Compound; System; Method; Remark; O 1s BE (vs. E_vac of the adsorbate-free surface, one-point calibration to experiment) [eV]; O 1s binding energy shift relative to the substrate peak [eV]; Initial-state component of the O 1s binding energy shift with respect to the substrate line [eV]; Final-state contribution to the O 1s core-level shift relative to the substrate peak [eV]
α-cristobalite SiO2(101) with 4.9 Q³ silanols/nm²; "surface O atom (bonded to Si, and to Zr of the adsorbate; 0.4 Å below the adsorbate-free surface's top heavy atom) beside reacted Zr(OiPr)4 (turned into C12H29O4Zr (with H from the slab, on O)), adsorbed at a surface density of 0.61 × 10¹⁴ per cm²"; r2SCAN ΔSCF on r2SCAN+rVV10 geometries; "its lab check passed, but had no case like this; other products may be lower"; 535.69; -2.28; -1.59; -0.69